Calculated properties

| Crystal | Space group | Method | Result |
|---|---|---|---|
| C10H9F2N3O | P-1 | r2SCAN + SOC | valence spin splitting 0.00 meV; valence spin splitting coefficient α 0.00 eV Å; conduction spin splitting 0.00 meV; conduction spin splitting coefficient α 0.00 eV Å |
| Co3Ni7 | C2/m | DFT (r2SCAN) | density 9.21 g/cm³ |
| NaBiHgCl6 | P-31c | r2SCAN+rVV10 | theoretical least direct gap 3.48 eV; theoretical band gap with spin-orbit coupling 3.26 eV |
| ScZrPtGa | Amm2 | DFT (r2SCAN) | mean Bader charge (Sc) 1.63 e; mean Bader charge (Zr) 1.50 e; mean Bader charge (Pt) -2.00 e; mean Bader charge (Ga) -1.13 e |